At the r2SCAN level, CuZr2P [P2_1/m, monoclinic] shows an energy of formation of -0.9 eV/atom.
According to r2SCAN+rVV10, Li5PO [P2_1/m, monoclinic] has an energy of formation of -1.3 eV/atom.
According to HSEsol, TiK2Se3 [Cmcm, orthorhombic] has an energy of formation of -1.4 eV/atom.
At the r2SCAN+rVV10 level, Zr2Sc3NaK2O10 [Cm, monoclinic] shows an energy of formation of -3.3 eV/atom.
At the rev-vdW-DF2 level, TiSBr [F-43m] shows an energy of formation of -1.4 eV/atom.
According to r2SCANh, LiBO2 (lithium metaborate) [P2_1, monoclinic] has an energy of formation of -2.6 eV/atom. As measured, LiBO2 (P21/c) has a formation enthalpy of -1032.2 kJ/mol (298.15 K).
According to r2SCAN+rVV10, VTlNa2O4 [I-42m, tetragonal] has an energy of formation of -2.1 eV/atom.
At the HSE06 level, Dy2SrO4 [Pnma, orthorhombic] shows an energy of formation of -3.4 eV/atom.
At the r2SCAN level, BeU [Cmcm, orthorhombic] shows an energy of formation of 0.2 eV/atom.
According to r2SCAN, RbBaAlF6 [P63mc] has an energy of formation of -3.9 eV/atom.
According to PBE, IrSc3C4 [C2/m, monoclinic] has an energy of formation of -0.5 eV/atom.
According to r2SCANh, CuBaSeF [P4/nmm, tetragonal] has an energy of formation of -2.3 eV/atom.
According to HSE06, BCN [P3m1, trigonal] has an energy of formation of -0.7 eV/atom.
According to r2SCAN+rVV10, BiYK2Se4 [P2/m, monoclinic] has an energy of formation of -1.5 eV/atom.
According to PBE, CrAl2CoO6 [Cm, monoclinic] has an energy of formation of -2.2 eV/atom.
According to r2SCAN, Fe4CsSb12 [Im-3, cubic] has an energy of formation of 0.0 eV/atom.
According to PBE, CuBr2Cl4 [C2/m, monoclinic] has an energy of formation of -0.2 eV/atom.
At the r2SCAN+U level, titanium dioxide(H) shows an energy of formation of -3.2 eV/atom. Measurements on TiO2 (tetragonal) find a formation enthalpy of -945.4 kJ/mol (298 K).
At the r2SCAN level, RuSrGeF [P4/nmm, tetragonal] shows an energy of formation of -1.9 eV/atom.
At the r2SCAN level, YbAg2 [Imma] shows an energy of formation of -0.3 eV/atom.
At the rev-vdW-DF2 level, GaSe5SCl3 [Cm, monoclinic] shows an energy of formation of -0.4 eV/atom.
According to HSE06, Ba2TaO3N [Immm] has an energy of formation of -2.5 eV/atom.
At the HSEsol level, TlCu2S2 [I4/mmm] shows an energy of formation of -0.3 eV/atom.
At the r2SCAN+rVV10 level, Mn4RbAs3 [P4/mmm, tetragonal] shows an energy of formation of -0.6 eV/atom.
According to r2SCAN+rVV10, PbBaBr4 [Pmn2_1, orthorhombic] has an energy of formation of -1.8 eV/atom.
According to r2SCAN, Cs3Au4Tl [Pmmn] has an energy of formation of -0.2 eV/atom.
According to r2SCAN, Ba2H5P3O9 [P1, triclinic] has an energy of formation of -2.1 eV/atom.
At the r2SCAN+rVV10 level, La8P3I9 [C2/m, monoclinic] shows an energy of formation of -1.8 eV/atom.
According to r2SCAN+U+rVV10, V2O14S3 [C2, monoclinic] has an energy of formation of -1.7 eV/atom.
At the r2SCAN+rVV10 level, Y7Te8I5 [Imm2, orthorhombic] shows an energy of formation of -1.6 eV/atom.
At the r2SCAN+rVV10 level, BiLa3Se3 [Cc, monoclinic] shows an energy of formation of -2.0 eV/atom.
At the r2SCAN level, Ni7Mg2CaB2 [R-3m, rhombohedral] shows an energy of formation of -0.3 eV/atom.